Simulation summary

Crystal	Symmetry	Method	Mass per unit volume [g/cm³]	Energy relative to the most stable decomposition products [meV atom⁻¹]	Cohesive energy (E_coh) [eV per atom]	DOS at the Fermi level [per eV per atom]
TaNbB4	P6/mmm	GGA-PBE	9.48	-3	7.38	0.34